1. MgCu2SnTe4 (I-42m): PBE0 calculated bandgap energy 1.63 eV